Computed values

According to PET-MAD-S 1.6 (machine-learned potential), Be2Cd2HgSe5 [P3m1] has an average volume per atom of 24 Å³ per atom.
According to DFT (PBE), triclinic CsTlAs2F12 [#2] ((001) in-plane biaxial strain of -2.4%) has an average volume per atom of 17 Å³ per atom.
At the DFT (PBEsol) level, tetragonal Sr2RuSnO6 [#87] shows an average volume per atom of 13 Å³ per atom.
According to PET-OMAD-S+D3(BJ) (machine-learned potential), 2H-SnS2 [P-3m1] (+2% biaxial strain in the (0001) plane) has an average volume per atom of 21 Å³ per atom.
According to r2SCAN+rVV10, trigonal Ge2Au2Te5 [#164] has an average volume per atom of 25 Å³ per atom.
According to CHGNet 0.3.0 (machine-learned potential), tetragonal Y2CoAl8 [#123] has an average volume per atom of 18 Å³ per atom.
At the MACE-MPA-0 (machine-learned potential) level, rhombohedral NaGdSSe [#160] ((0001) in-plane biaxial strain of +1.5%) shows an average volume per atom of 26 Å³ per atom.
At the DFT (PBE) level, FeZnSn8 [C222] shows an average volume per atom of 24 Å³ per atom.